compound  symmetry  system  functional  result  measured
KTlBeF6  P21/m, no. 11  -  r2SCAN  mean Bader basin volume (K) 18.2 Å³; mean Bader basin volume (Tl) 13.6 Å³; mean Bader basin volume (Be) 1.3 Å³; mean Bader basin volume (F) 13.6 Å³  -
NaCu2RuCl8  P-1, no. 2  99Ru Mössbauer spectrum  r²SCAN+rVV10  isomer shift against Ru metal (Ru) -0.41 mm/s; quadrupole coupling (Ru) 0.94 mm/s; field gradient Vzz (Ru) 12.2 ×10²¹ V/m²; field gradient's asymmetry (Ru) 0.46  -
Sr2AgAs  Fm-3m, no. 225  -  r²SCAN+rVV10  electron density of states mass 1.1 m_e; effective density of conduction states at 300 K 2.9e+19 per cm³; distance to the next conduction band 1.05 eV; hole mass 0.14 m_e; hole density of states mass 0.61 m_e; effective density of valence states at 300 K 1.2e+19 per cm³  -
C25H28O4  P1, no. 1  -  r²SCAN with spin–orbit coupling  valence spin splitting 0.00 meV; conduction spin splitting 0.00 meV  -
BaMgAg2  R-3m  -  r2SCAN  mean Bader charge (Ba) 1.21 e; mean Bader charge (Mg) 1.32 e; mean Bader charge (Ag) -1.26 e  -
C6H6ClNO2S  Cc, no. 9  -  r²SCAN+rVV10  hole mass (at 4° from a) 8.8 m_e; hole mass (along b) 16 m_e  -
La3YPt8  R3m, no. 160  -  r2SCAN  states at the Fermi level per eV per atom of its element (La 5d) 0.28; states at the Fermi level per eV per atom of its element (La 4f) 0.057; states at the Fermi level per eV per atom of its element (Y 4d) 0.31; states at the Fermi level per eV per atom of its element (Pt 5d) 0.14  -
Rb2PtF8  C2/m  -  r2SCAN  energy above hull 41 meV/atom; cohesive energy 3.22 eV/atom; density 3.87 g/cm³; formation energy with spin-orbit coupling -1.956 eV/atom  -
CsCaP3O9  Pnma, no. 62  -  r²SCAN shifted to the HSE06 gap  onset of direct absorption at 1 per μm 8.14 eV; calculated onset above band gap 0.99 eV; onset of direct absorption at 10 per μm 9.15 eV; direct absorption at 589 nm 0.00 per μm; efficiency of an ideal solar cell 0.5 μm thick by direct absorption 0.0 %  -
niobium pentabromide  P-1, no. 2  -  HSE06  calculated least direct gap 2.50 eV; calculated band gap with spin-orbit coupling 2.27 eV; calculated least direct gap with spin-orbit coupling 2.36 eV  NbBr5 (phase not stated): band gap 2.0 eV
Na3Sr3Sb2As  P-62m  -  r²SCAN with spin–orbit coupling  valence spin splitting 0.00 meV; conduction spin splitting 0.00 meV  -
NiCrSbO6  P42nm, no. 102  -  r²SCAN+U  energy above hull 122 meV/atom; density 5.90 g/cm³; formation energy with spin-orbit coupling -1.551 eV/atom  -